Within SCAN, Sn5MgO6 [P4mm] (+2.25% biaxial strain in the (001) plane, other dimensions held) is found to have a theoretical band gap of 0.97 eV.
When GeTe (R3m) at ambient pressure is measured, the optical gap is 0.8 eV (crystalline, approximate absorption edge, probably Burstein-shifted above the true gap). Within HSE06, rhombohedral GeTe (at 4 gigapascals) is found to have a theoretical band gap of 0.55 eV.
Within GW (G0W0 from PBEsol), ScPtSb [F4̄3m] (in the unit cell of ScNiSb) is found to have a theoretical band gap of 1.02 eV.
AgCuCoSn [F4̄3m] (at 5 gigapascals) was studied in GGA-PBEsol, where its theoretical band gap equals 0.00 eV.
Within rev-vdW-DF2, W₃MoSe₅Te₃ [P3m1] ((0001) in-plane biaxial strain of -1.5%) is found to have a theoretical band gap of 0.25 eV.
Ru₂NiAl₃ [Cmmm] was studied in LDA, where its theoretical band gap equals 0.00 eV.
Experiment gives unstrained GeO2 (rutile, P42/mnm) a band gap of 4.68 eV. rutile GeO2 [P42/mnm] (+0.75% biaxial strain in the (001) plane) was studied in HSE06, where its theoretical band gap equals 2.65 eV.
HfZrNb₃CN₄ [Imm2] ((001) in-plane biaxial strain of -3%) was studied in LDA, where its theoretical band gap equals 0.00 eV.
In the lab, TiO2 (phase not stated) shows a band gap of 3.2 eV. TiO₂ [P4₂/nmc] was studied in GW (G0W0 from PBE), where its theoretical band gap equals 3.85 eV.
As measured, SiC (P63mc) has a band gap of 3.0 eV (6H, indirect). 6H-SiC [P63mc] (started as P63mc (form 2)) was studied in GGA-PBEsol, where its theoretical band gap equals 1.92 eV.
Within GGA-PBEsol, an atomically thin sheet of InSe is found to have a theoretical band gap of 1.71 eV.
Cd₆S₃Se₂Te [Cm] was studied in HSE06@PBE, where its theoretical band gap equals 1.29 eV.